DFT results

When KInO2 [R-3m] is calculated with r2SCAN (remark: doubtful: the cell is unstable against strain in DFT), the elastic constant C11 is 150.6 GPa, the elastic constant C12 is 54.36 GPa, the elastic constant C13 is 31.00 GPa, the elastic constant C33 is 266.6 GPa and the elastic constant C44 is -40.71 GPa. We ran PBE+U on Ca$_{2}$V$_{2}$O$_{6}$F [P1] and found that its volume is 11.9 Å³ per atom. We ran SevenNet-l3i5 (machine-learned potential) on CoNiPt$_{2}$ [P-6m2] and found that its energy of formation is -0.02 eV per atom. We ran r2SCAN on FeNi$_{4}$ [I4/m] and found that its volume is 10.8 Å³ per atom.